First-principles data

formula, symmetry, case, functional, remark, result, measured
tetragonal CdZn3Te4, No. 115, -0.8% biaxial strain parallel to (001), r2SCAN, -, lowest q = 0 optical phonon frequency ν_opt (minus sign if imaginary) 37.39 cm^-1; average electronic part of the relative permittivity 7.795; orientationally averaged refractive index in the long-wavelength limit 2.792, -
trigonal In4P2AsSb, No. 156, -, HSE06, -, lowest q = 0 optical phonon frequency ν_opt (minus sign if imaginary) 33.53 cm^-1, -
tetragonal CuGa2AsS2, No. 119, -, PBEsol, -, lowest q = 0 optical phonon frequency ν_opt (minus sign if imaginary) 68.90 cm^-1, -
cubic Zn2PbO4, No. 227, -, SevenNet-0 (machine-learned potential), -, lowest q = 0 optical phonon frequency ν_opt (minus sign if imaginary) 91.40 cm^-1, -
CaAs2O6, C2/m, -, r2SCAN, -, lowest q = 0 optical phonon frequency ν_opt (minus sign if imaginary) -181.8 cm^-1; average electronic part of the relative permittivity 2.969; orientationally averaged refractive index in the long-wavelength limit 1.723, "CaAs2O6 (P-31m): refractive index = 1.629 (at 589 nm, least principal value)"
ZrCuAl2, Cmcm, -, PBEsol, -, lowest q = 0 optical phonon frequency ν_opt (minus sign if imaginary) 109.3 cm^-1; electron-phonon coupling parameter 0.805; electronic mean free path ℓ at 300 K 2.384 nm, -
trigonal ZrSn2S5Se, No. 156, -, rVV10, -, lowest q = 0 optical phonon frequency ν_opt (minus sign if imaginary) 21.63 cm^-1, -
orthorhombic SbNO, No. 24, -, PBEsol, -, lowest q = 0 optical phonon frequency ν_opt (minus sign if imaginary) 138.2 cm^-1, -
rhombohedral RbBiSTe, No. 160, -, PET-OMAD-S (machine-learned potential), -, lowest q = 0 optical phonon frequency ν_opt (minus sign if imaginary) 54.32 cm^-1, -
hexagonal TiNi6P4, No. 187, -, SevenNet-l3i5 (machine-learned potential), -, lowest q = 0 optical phonon frequency ν_opt (minus sign if imaginary) 75.23 cm^-1, -
cubic TaNiCuZn, No. 216, -, PET-OMat-S (machine-learned potential), -, lowest q = 0 optical phonon frequency ν_opt (minus sign if imaginary) 152.6 cm^-1, -
L12 PtCu3, -, +1% strain applied along the [110] axis, PET-OMAD-S (machine-learned potential), -, lowest q = 0 optical phonon frequency ν_opt (minus sign if imaginary) 130.9 cm^-1, -
rhombohedral KRhSe2, No. 160, +3% biaxial strain parallel to (0001), PET-OMAD-S (machine-learned potential), -, lowest q = 0 optical phonon frequency ν_opt (minus sign if imaginary) 99.08 cm^-1, -
isoferroplatinum (FePt3), -, -0.8% biaxial strain parallel to (001), r2SCAN, not the ground state, lowest q = 0 optical phonon frequency ν_opt (minus sign if imaginary) 102.7 cm^-1, -
trigonal Sn3S4Se2, No. 156, -, rVV10, -, lowest q = 0 optical phonon frequency ν_opt (minus sign if imaginary) 22.44 cm^-1, -
ZrAl3-type Pd3In, No. 139, "+2% [001] uniaxial strain, lateral dimensions fixed", r2SCAN, -, lowest q = 0 optical phonon frequency ν_opt (minus sign if imaginary) 92.64 cm^-1, -